Simulation summary

We ran r²SCAN shifted to the HSE06 gap on CuMgP4O12 (C2/c) and found that its threshold energy for direct absorption of 1 per micrometer is 4.22 eV, its calculated optical absorption onset relative to Eg is 0.02 eV, its threshold energy for direct absorption of 10 per micrometer is 4.30 eV, its optical absorption coefficient for vertical transitions at a wavelength of 589 nm is 0.00 per μm and its theoretical maximum power conversion efficiency of a 0.5 μm thick solar cell from direct absorption is 0.0 %.